Calculations on non-polar orthorhombic (Pbcn) HfO2 with Lu on 12.5% of the cation sites and Nb on 12.5% of the cation sites (stress-free, one quasi-random Hf24Lu4Nb4O64 cell) with r2SCAN+rVV10 yield an average QTAIM atomic charge of Lu of 2.23 e, an average QTAIM atomic charge of Hf of 2.74 e, an average QTAIM atomic charge of Nb of 2.90 e and an average QTAIM atomic charge of O of -1.35 e.
Calculations on an O atom (bonded to 1 Ga and 2 Zn; 2.77 Å from the defect) at an O vacancy holding one H (charge -1; as H on metal; the missing O was bonded to 1 In, 1 Ga and 2 Zn; nearest metals Zn at 1.9 Å, Zn at 2.1 Å, In at 2.7 Å, Ga at 2.7 Å and Zn at 3.1 Å) in glassy InGaZnO4 with r2SCAN meta-GGA (remark: such values missed their lab check; a learned potential made the glass; metals trap two of the electrons, and in HSE06 such forms are almost never as stable as charge +1) yield a C_Q (e²qQ/h) of ¹⁷O of 4.56 MHz and a η_Q of 0.64.
With r2SCAN+rVV10, we obtain for the etch step (*O)3Si(CH3) + HCl(g) → (*O)2SiCl(CH3) + *OH (HCl breaking the Si-O back bond) on non-crystalline SiO2 carrying 4.1 Si-CH3 moieties per nm² (Si site with initial Si-O bond lengths of 1.62, 1.64 and 1.67 Å and Si-C of 1.85 Å, cleavage of the 1.62 Å bond, 1.45 nm² surface cell) (remark: may include the release of crowding strain; one patch of a glass that a learned potential made; one site of one small amorphous model) a ZPE correction to ΔE_rxn (product relative to separated reactants) of 0.10 eV.
Calculations on an O atom (bonded to 2 In, 1 Ga and 1 Zn; 3.88 Å from the defect) at interstitial H (charge +1; as a hydroxyl; nearest metals Zn at 2.4 Å, In at 2.5 Å, Ga at 2.5 Å, Ga at 2.5 Å and Zn at 2.6 Å) in amorphous In-Ga-Zn oxide (In:Ga:Zn = 2:1:2) with LAK on r2SCAN geometries (remark: such values missed their lab check; a learned potential made the glass) yield a C_Q (e²qQ/h) of ¹⁷O of -3.57 MHz.
Calculations on GaN (wurtzite), Sr content 4.17% and Ti content 4.17% of cation sites (zero stress, single Ga44Sr2Ti2N48 SQS, monodomain state) with r2SCAN+rVV10 (remark: not checked against measurements) yield a piezoelectric stress constant e33 of 0.84 C m⁻², a piezoelectric stress constant e31 of -0.40 C m⁻², a piezoelectric stress constant e15 of -0.31 C m⁻² and a thin-film piezoelectric stress constant e31,f (clamped) of -0.65 C m⁻².
Calculations on (1-ethyl-1,4-cyclohexadiene)(ethylbenzene)ruthenium adsorbed on OH-terminated amorphous Ta2O5 (4.7 OH nm⁻²) (1.27 nm² supercell) with optB88-vdW//r2SCAN+rVV10 (remark: not checked against measurements; one patch of a glass that a learned potential made; the slab has a lower form) yield a molecular ΔE_ads (negative for binding) of -1.66 eV.
Calculations on Al-terminated CsCl-type NiAl(100) with 6.9 N atoms per nm², deposited at random and annealed (mean over 2 configurations, 131 Å² surface unit cell) with r2SCAN meta-GGA (remark: not checked against measurements) yield a fraction of reflected electrons with conserved in-plane wavevector of 0.29 and an interband share of electron reflection of 0.17.
With rev-vdW-DF2, we obtain for the CH3C(CH)CHC(C)CH2/Ru(10-15) adsorption system (remark: this method missed its lab check) an E_f (vs. CH4(g), H2(g)) of 4.60 eV.
With LAK on r2SCAN geometries, we obtain for an O atom (bonded to 1 In and 3 Ga at 1.90 to 2.16 Å) in a-InGaO (In:Ga = 1:1) (pristine structure from quench run 3) (remark: such values missed their lab check; a learned potential made the glass) a C_Q (e²qQ/h) of ¹⁷O of 1.98 MHz.
Calculations on Al(C2H5)3Cl* → Al(C2H5)2Cl* + C2H5* on Al/Co-terminated CoAl(110) with rev-vdW-DF2 (remark: this method puts whole depositions too far uphill) yield a ΔE_rxn (species adsorbed separately) of -0.66 eV.
Calculations on AsCl3 adsorbed on hydroxylated α-Al2O3(0001), with 15.3 bridging OH per nm² (coverage 0.73 per nm², intact) with r2SCAN+rVV10 yield a min. d(H···Cl), H-bond with surface O-H as the donor of 2.32 Å and a largest As-Cl bond length change upon adsorption of 0.057 Å.
With ωB97M-V//ωB97X-D3(BJ), we obtain for gaseous PCl2(NHMe) (name: dichloro(methylamino)phosphine) a weight of Cl-centered 3p orbitals in the vertical-ionization hole orbital of 41 %, a weight of P-centered 3p orbitals in the vertical-ionization hole orbital of 34 %, a weight of P-centered 3s orbitals in the vertical-ionization hole orbital of 17 % and an RMS radius of the vertically ionized orbital of 1.9 Å.
With r2SCAN+SOC, we obtain for hexagonal SrPdAs (#194) (at the r2SCAN equilibrium geometry) a ballistic-limit conductance per cross-sectional area, current crossing the (0001) plane of 0.107 ×10¹⁵ S/m², a ballistic-limit conductance per cross-sectional area, current crossing the (10-10) plane of 0.540 ×10¹⁵ S/m², a ballistic-limit conductance per cross-sectional area, current crossing the (11-20) plane of 0.560 ×10¹⁵ S/m² and a ballistic-limit conductance per cross-sectional area, current crossing the (10-11) plane of 0.505 ×10¹⁵ S/m².
Calculations on gaseous Y(vinyl)Cl2 (name: dichloro(vinyl)yttrium) with ωB97M-V//ωB97X-D3(BJ) yield an yttrium 5s content of the orbital containing the added electron in the relaxed negative ion of 39 %, an yttrium 4d content of the orbital containing the added electron in the relaxed negative ion of 36 %, a portion of the geometry-optimised anion's extra-electron orbital falling outside the shells occupied in the free atoms of 21 % and an RMS radius of the excess-electron orbital in the relaxed anion of 2.2 Å.
Calculations on the reaction MoF6 → MoF5* + F* at a full inhibitor layer of acetylacetone (enol) (bound by Hacac → C5H7O2* + ½ H2; 3.4 per nm²), less one molecule per cell, on bare TiN(100) (1.78 nm² cell, gas at 10 Pa) with transition-state theory on r2SCAN+rVV10 (remark: not checked against measurements; its electronic state is in doubt; other bonds change too; with estimated vibrations) yield an Arrhenius activation energy for reaction from the adsorbed state (400 °C) of 0.44 eV, a log10 of the pre-exponential factor for the reaction from the adsorbed state in s⁻¹ at 400 °C of 13.2, a lg(k/s⁻¹) for the reaction starting from the adsorbed state, 400 °C of 9.9, a log10 of the rate constant of the reverse reaction in s⁻¹ at 400 °C of 9.2 and a log10 of the forward rate per site in s⁻¹ at 400 °C, ignoring the reverse reaction of 4.1.
Calculations on the reaction GeH4(g) → GeH3* + H* (dissociative adsorption; GeH3 goes to the Ge atom and H to the Sn atom) at the two atoms of one dimer (bare Ge and bare Sn) on otherwise H-passivated Ge(001)-2×1 surface (2.56 nm² surface cell) with RPBE//r2SCAN+rVV10 (remark: not checked against measurements; other bonds change too; the product isn't quite the equation's) yield an energy of reaction, from isolated reactants to product of 0.58 eV.
With ωB97M-V/SMD//B3LYP-D4 with 12 explicit outer waters and a learned potential's vibrations, we obtain for the aqueous conversion of [NbO(O2)(OH)(H2O)3] (pentagonal bipyramidal, singlet, ligand bound by 2 O) to [Nb(O2)(OH)3(H2O)2] (pentagonal bipyramidal, singlet, ligand bound by 2 O) (balanced by liquid water; ligand, in any protonation state: peroxide) (remark: not checked against measurements; unsure by about 10 kJ/mol) a standard Gibbs energy difference (products − reactants) at 25 °C of 8.0 kJ mol⁻¹.
Calculations on the reaction NbH3(g) → NbH2(g) + H(g) with r2SCAN-D4//ωB97X-D3(BJ) (remark: not checked against measurements; a structure keeps a stray imaginary mode) yield a ΔE_diss(0 K) of 2.67 eV.
With ωB97M(2)//PBE0-D3(BJ), we obtain for the gas-phase reaction Zr(OEt)4 + H2S → Zr(OEt)3(SH) + EtOH (remark: not checked against measurements) a ΔH(298 K) of reaction of 36.3 kJ mol⁻¹.
Calculations on Hf2Si (I4/mcm) with r2SCAN+rVV10//rev-vdW-DF2 yield a ΔH_f of -0.81 eV atom⁻¹. Measurements on it find a formation enthalpy of -190 kJ/mol (298 K).
With rev-vdW-DF2, we obtain for solid Sn(C10H18P2) (C10H18P2 has SMILES CC(C)(C)C1=PC(C(C)(C)C)=P1) (crystal of discrete molecules packed in C2/c, 2 f.u. in the primitive cell) (remark: this method missed its lab check on differences between like compounds; melting and decomposition are ignored; this method overstates metal-organics' vapor pressures, on average over tenfold; this functional's sublimation energies depend on the pseudopotentials) a log₁₀(P_sat/Pa) at 25 °C of -2.4, a log₁₀(P_sat/Pa) at 75 °C of 0.2, a log₁₀(P_sat/Pa) at 125 °C of 2.1, a log₁₀(P_sat/Pa) at 175 °C of 3.6 and a sublimation temperature at 1 Torr vapor pressure of 399 K.
With transition-state theory on rev-vdW-DF2//r2SCAN+rVV10, we obtain for the reaction [C2H3O2]* + Hf(NMe2)4 → NMe2* + [C2H3O2]Hf(NMe2)3 (Hf(NMe2)4 = tetrakis(dimethylamido)hafnium) at a full inhibitor layer of acetic acid (bound by AcOH + NH2* → C2H3O2* + NH3; 4.3 per nm²) on non-crystalline Si3N4 with 4.3 surface NH2 and 4.3 surface NH per square nanometer (lateral cell area 1.16 nm², under 10 Pa of gas) (remark: not checked against measurements; an unconfirmed saddle; its edge-sharing tetrahedra may be unusually reactive; one patch of a glass that a learned potential made; the slab has a lower form; with estimated vibrations) a lg(k/s⁻¹) for the reaction starting from the adsorbed state, 250 °C of -8.0.
Calculations on nitrogen substituting for oxygen adjacent to a vacant oxygen site in α-quartz GeO2 (#152) (lowest-energy structure on the migration pathway) with HSE06 hybrid DFT (remark: a rival form or path lies close; depends on the cell's size; not checked against measurements) yield a defect relaxation volume in charge state -1 at E_F = E_VBM of -11.4 Å³ and a trace of the relaxation volume tensor for q = -1, E_F at the CBM of -20.4 Å³.
Calculations on N on O's site in amorphous In-Ga-Zn oxide (In:Ga:Zn = 2:2:1) (at an O site originally bonded to In at 2.12 Å, Zn at 2.13 Å, In at 2.19 Å, In at 2.25 Å) with r2SCAN meta-GGA (remark: a learned potential made the glass; not checked against measurements, and a related check on crystals missed; a single hole may be bound too weakly; one site in one model) yield an effective correlation energy U_eff of -0.37 eV.
With r2SCAN+rVV10, we obtain for hydroxylated bixbyite In2O3(111) with a bridging OH coverage of 3.4 per nm², in which 2.3 OH per nm² have been replaced by Cl (1.78 nm² surface cell) a pre-modification mean Bader charge of surface In that becomes bonded to 1 added Cl of 1.96 e, a mean net atomic charge (Bader) after modification, surface In with 1 added Cl neighbours of 1.93 e, a d_bb(In–O), mean over intact back bonds, before modification, surface In bonded to 1 added Cl of 2.200 Å and an average backbond length to O after the modification for surface In bound to 1 of the added Cl (intact backbonds only) of 2.184 Å.
Calculations on aqueous [Fe(NH2OH)2(H2O)4]²⁺ (octahedral, quintet, ligand bound by 2 O on N, protonated at amine N ×2; ligand, in any protonation state: hydroxylamine) with B3LYP-D4/C-PCM with no outer waters yield an O-H bond distance (most positive H) of 0.971 Å, a ZPE of 484.5 kJ mol⁻¹ and a CN of Fe of 6.
With harmonic transition-state theory on optB88-vdW//rev-vdW-DF2, we obtain for the reaction cyclo[CCCHCHCH]* → CCHCHCHC* on Si-terminated C49-TiSi2(021) (axes a < c < b) (remark: the same calculation in rev-vdW-DF2 missed its lab check on barriers; a much lower path may exist) a base-10 logarithm of the forward reaction rate constant in s⁻¹ at 200 °C of -0.6, a base-10 logarithm of the forward reaction rate constant in s⁻¹ at 300 °C of 2.0, a base-10 logarithm of the forward reaction rate constant in s⁻¹ at 400 °C of 3.8 and a 300 °C reverse rate constant, log10(k/s⁻¹) of 3.5.
With r2SCAN meta-GGA, we obtain for a Ga atom (bonded to 5 O; 2.77 Å from the defect) at interstitial H (charge -1; as a hydroxyl; nearest metals Ga at 2.4 Å, Ga at 2.6 Å, Ga at 2.7 Å, Ga at 2.8 Å and Ga at 2.9 Å) in amorphous Ga2O3 (remark: not checked against measurements; a learned potential made the glass; metals trap two of the electrons, and in HSE06 such forms are almost never as stable as charge +1; includes a lasting rearrangement of the glass; without the cell's charged background, about 0.2 eV higher per unit of positive charge; with the core hole its sign may differ) an initial-state Ga 1s core-level binding energy shift relative to the Ga average in the defect-free film of 0.31 eV and a defect-induced initial-state shift in the Ga 1s binding energy of the same atom of 0.48 eV.
With r2SCAN+rVV10, we obtain for one Kr atom in porous carbon-doped oxide (SiCOH) with a methyl-to-silicon ratio of 2:3 (Si27C18O45H54 supercell) (solute at rest in its lowest-energy site in one amorphous cell, centred 2.71 Å from the nearest atom of the solute-free host, minimum solute–host separation r(Kr–H) = 3.07 Å) (remark: the glass is a bond-switching model) a maximum guest harmonic frequency in the frozen-host approximation of 40 cm⁻¹, an ω_harm of the guest (2nd highest mode, fixed host) of 30 cm⁻¹ and a 3rd highest guest harmonic frequency in the frozen-host approximation of 30 cm⁻¹.
With r2SCAN meta-GGA, we obtain for ZrB2 (P6/mmm) (AlB2-type structure, in shear on (11-22) along [-1-123], other stresses relaxed) a relative change in shear-plane spacing at 1.4% shear strain of 0.1 %, a relative change in shear-plane spacing at 3.5% shear strain of 0.2 %, a relative change in shear-plane spacing at 7% shear strain of 0.5 %, a relative change in shear-plane spacing at 10.5% shear strain of 0.9 %, a relative change in shear-plane spacing at 14% shear strain of 1.5 % and a relative change in shear-plane spacing at 17.5% shear strain of 2.2 %.
Calculations on layered hexagonal (held flat) GaN with La on 8.33% of the cation sites (clamped to the wurtzite phase's (0001) plane at -1% biaxial strain, one quasi-random Ga44La4N48 cell) with DFT-LDA (remark: not checked against measurements) yield an a of 3.190 Å and a lattice parameter c of 5.520 Å.
Calculations on P21/c Hf0.5Zr0.5O2 co-doped with 12.5% La and 6.25% Ge on the cation sublattice, charge-compensated by vacancies on 3.12% of O sites (fully relaxed, single Hf13Zr13La4Ge2O62 SQS) with r2SCAN meta-GGA (remark: not checked against measurements) yield a relative energy with respect to the ferroelectric Pca2_1 phase of 7.3 meV per formula unit.